DFT results

Q: What does DFT-r2SCAN give for the S–Sn complex (SO–SnHf) in monoclinic HfO₂ in P2₁/c, No. 14 (lowest-energy configuration for each charge state) (remark: not checked against measurements)?
A: The V_rel (q = 0) is 7.9 Å3, the strain derivative of the formation energy in charge state 0 under tensile biaxial strain in the (001) plane is -222 meV/% and the strain derivative of the defect formation energy under uniaxial tension along [100], charge state 0 is -37 meV/%.

Q: What does DD-r²SCAN give for the Al–Cl complex (AlSi–ClC) in 4H-SiC (lowest-energy configuration for each charge state) (remark: not checked against measurements)?
A: The V_rel (q = 0) is 14.6 Å3, the strain derivative of the formation energy in charge state 0 under tensile biaxial strain in the (001) plane is -455 meV/%, the lowest slope of formation energy vs. tensile strain among defect orientations, uniaxial stress along [100], charge 0 is -196 meV/% and the strain derivative of the defect formation energy for uniaxial stress along [100] (tensile strain positive), charge state 0, maximum over defect orientations is -151 meV/%.

Task: estimate the DD-r²SCAN result for the Al–N complex (Al_Ga–Nᵢ) in wurtzite GaN (lowest-energy configuration for each charge state) (remark: not checked against measurements).
Answer: ΔV_rel (q = -1, E_F = E_V) 9.2 Å3, Ω_rel for q = -1 with E_F at the conduction-band minimum 3.1 Å3, linear strain dependence of the formation energy under in-plane biaxial tension on (001), defect charge -1, Fermi level pinned at the valence band edge -244 meV/%, lowest slope of formation energy vs. tensile strain among defect orientations, uniaxial stress along [100], charge -1, Fermi level at the valence band maximum -122 meV/% and strain coefficient of the formation energy (tension positive) for uniaxial loading along [100] with free lateral relaxation, most positive over orientations, charge -1, Fermi level at E_V -24 meV/%